Calculations on diffusive transport of oxygen in the bulk of copper with rev-vdW-DF2 (remark: the same calculation in r2SCAN missed its lab check) yield a relative energy of substitutional O, referenced to the most stable O state there of 0.25 eV and a relative energy of interstitial O, referenced to the most stable O state there of 0.00 eV. Calculations on O diffusion in bulk W with RPBE (remark: the same calculation in r2SCAN missed its lab check) yield a relative energy of substitutional O, referenced to the most stable O state there of 0.18 eV and a relative energy of interstitial O, referenced to the most stable O state there of 0.00 eV. Calculations on O transport along the coincidence interface of Ir(111) with TaN(0001) of WC type, N-terminated (16:13 heterointerface supercell, azimuthal angle 13.9°, misfit strain of 2.7% and 2.7% accommodated in TaN) with GGA-PBEsol (remark: the same calculation in r2SCAN missed its lab check; an idealized interface) yield a relative energy of substitutional O, referenced to the most stable O state there of 0.57 eV. With r²SCAN, we obtain for O diffusion along the Σ11 (113)[1-10] symmetric tilt grain boundary in bcc Mo (remark: this method missed its lab check) a relative energy of substitutional O, referenced to the most stable O state there of 0.64 eV and a relative energy of interstitial O, referenced to the most stable O state there of 0.00 eV.